monoclinic Bi3SbTe6 [P21/m, #11] by r2SCAN+rVV10 -> hole mass (at 4° from a) 0.43 m_e, hole mass (along b) 1.2 m_e, hole mass (at 4° from the normal to the ab plane) 1.9 m_e
triclinic C9H18B10 [P-1, #2] by r2SCAN+rVV10 -> hole mass (at 2° from [1−1−1]) 7.9 m_e, hole mass (at 16° from [1−11]) 23 m_e
triclinic C22H26CdCl2N6O12 [P-1, #2] by r2SCAN+rVV10 -> hole mass (at 19° from [1−10]) 8.9 m_e, hole mass (at 19° from [110]) 21 m_e
triclinic Er2ZnS2O14Te2 [P-1, #2] by r2SCAN -> hole mass (at 3° from a) 1.9 m_e, hole mass (at 16° from c) 36 m_e, hole mass (at 7° from the normal to the ac plane) 44 m_e
rhombohedral ZrAc3Rb3O8 [R-3m, #166] by r2SCAN -> hole mass (in the ab plane) 0.99 m_e, hole mass (along c) 4.2 m_e
monoclinic ZnMgS2 [Cm, #8] by r2SCAN -> hole mass (along b) 0.95 m_e, hole mass (at 15° from the normal to the bc plane) 1.1 m_e, hole mass (at 15° from c) 1.7 m_e
monoclinic ScAuBaTe3 [P21/m, #11] by r2SCAN+rVV10 -> hole mass (along b) 0.16 m_e, hole mass (at 15° from [101]) 0.72 m_e, hole mass (at 7° from [10−1]) 1.6 m_e
rhombohedral RhCuF6 [R-3, #148] by r2SCAN -> hole mass (in the ab plane) 2.4 m_e, hole mass (along c) 1.6 m_e
triclinic C3H4N4 [P-1, #2] by r2SCAN+rVV10 -> hole mass (at 17° from [11−1]) 0.98 m_e, hole mass (at 23° from [1−10]) 2.0 m_e, hole mass (at 8° from [101]) 13 m_e
HgHfF6 [R-3] by r2SCAN -> hole mass (in the ab plane) 2.3 m_e, hole mass (along c) 2.3 m_e
tetragonal Ag2PoI4 [I4/m, #87] by r2SCAN+rVV10 -> hole mass (in the ab plane) 1.9 m_e, hole mass (along c) 7.6 m_e
triclinic NbAg2CsBr8 [P-1, #2] by r2SCAN+rVV10 -> hole mass (at 16° from b) 0.41 m_e, hole mass (at 13° from [111]) 2.1 m_e, hole mass (at 16° from [10−1]) 18 m_e